Formula & Symmetry & Method & Atomic volume [Å3/atom] \\
\hline
orthorhombic MgZnPtO4 & Imma, No. 74 & DFT (PBEsol) & 11.0 \\
tetragonal Nb3S2 & I4/mmm, No. 139 & vdW-DF2 & 19.7 \\